Calculated properties

According to rVV10, an ultrathin sheet of monoclinic Mo5 S3 Se7 (No. 8) (2L) (remark: doubtful) has an electron affinity of 4.3 eV.
According to PBEsol, a Vac_K (q = 0) center in cubic K2 N6 Ni1 O12 Sr1 (No. 202) (44-atom supercell) has a net spin moment of the cell of 2.999 μB and a largest spin moment on one atom of 0.977 μB.
According to MACE-MPA-0 (machine-learned potential), triclinic Ba3 Ga2 In2 O10 Sr1 (No. 1) has a transverse speed of sound in a polycrystal of 2.759 km/s and an elastic Debye temperature of 362.6 K.
According to vdW-DF2, a (110)-oriented tetragonal Fe1 Pd1 Pt4 surface (No. 123) (3.9 Å thick layer) has a density of states within about 0.2 eV of the Fermi level of 1.522 states/eV per atom, a spin polarisation near the Fermi level of -3.67 % and a largest spin moment on one atom of 3.216 μB.
According to rVV10, rhombohedral Ge1 P1 (No. 166) has a density of states within about 0.2 eV of the Fermi level of 0.080 states/eV per atom.
At the PBEsol level, a neutral N vacancy (site 1 of 4) in Mg2SnSiN4 (P21) (32-atom cell) shows a net spin moment of the cell of 0.995 μB and a largest spin moment on one atom of 0.088 μB.
At the MACE-MPA-0 (machine-learned potential) level, monoclinic Se8 Si3 Sn1 (No. 5) shows a bulk modulus of 19 GPa.
At the HSE06 level, a N_P center in monoclinic As3 In5 P2 (No. 5) (substitution level 1/6) (remark: doubtful: it includes the strain energy of another functional's geometry) shows a substitution energy of 1.6 eV.
According to r2SCAN, orthorhombic Ba1 Cu3 O4 (No. 65) has a calculated widest gap near the Fermi level of 0.480 eV and a calculated gap between filled and empty levels of 0.480 eV.
According to LDA, a (110)-oriented tetragonal Bi2 In1 Y1 surface (No. 123) (11.8 Å thick layer) has a work function of 4.0 eV.
According to r2SCAN, monoclinic C4 Nb1 Si1 Ti2 (No. 6) (remark: doubtful: a reported test of magnetic order or of stability may not show what is said of it) has a lattice constant a of 6.353 Å, a lattice constant b of 3.324 Å and a lattice constant c of 8.881 Å.
According to r2SCAN, a P_As (q = 0) center (next to 4 In) in orthorhombic As4 Ga1 In7 P4 (No. 25) (32-atom cell, chemical potentials of the pure elements) has a formation energy of 0.0 eV.
At the SevenNet-l3i5+D3(BJ) (machine-learned potential) level, monoclinic Ca5 O6 Sr1 (No. 12) shows a formation energy of -3.1 eV per atom.
At the PET-OMat-S+D3(BJ) (machine-learned potential) level, Sr5N2S2 (C2/m) shows a formation energy of -1.3 eV per atom.
According to GFN1-xTB (tight binding), an O_i (q = 0) center in triclinic Mo3 Se7 Te1 Ti1 (No. 1) (24-atom supercell) (remark: doubtful: it relaxed to a cell whose proportions differ from the given one's by over 8%) has a density of states within about 0.4 eV of the Fermi level of 0.351 states/eV per atom.
According to PBEsol, a (101)-oriented tetragonal Cu1 Mg4 Ni1 surface (No. 124) (4.0 Å thick layer) has a work function of 3.5 eV.